{"compound": "a regular N atom (as a self-trapping site) near the interface of SiO2 on Si3N4", "system": "3.1 Å into the amorphous Si3N4 from interface 1, at a site bonded to 3 Si", "method": "HISS", "remark": "one site in one model; the same calculation in HSE06 missed its lab check", "trap energy ET − EV for the 0/-1 transition, with respect to the a-Si3N4 valence band [eV]": 3.91}